Simulation summary

(100)-oriented Si slab with a 2×1 reconstruction and every dimer atom singly terminated by H, one impact of a neutral 15 eV Ar atom, normally incident, offset 0.1 Å from the centre of the widest interatomic gap at the top, straight-line path 1.91 Å from one Si 1.2 Å below the top and 0.15 Å from a second Si 2.5 Å below the top, T_s = 0 K, depth positive into the host from its highest atom, negative above; r²SCAN molecular dynamics (remark: one trajectory, not a mean); distance from the projectile to its nearest atom (at 50.3 fs) 1.84 Å; distance from the projectile to its nearest atom (at 59.1 fs) 1.98 Å; distance from the projectile to its nearest atom (at 142.7 fs) 3.20 Å; distance from the projectile to its nearest atom (at 268.1 fs) 2.38 Å; distance from the projectile to its nearest atom (at 382.5 fs) 2.90 Å; distance from the projectile to its nearest atom (at 448.5 fs) 2.96 Å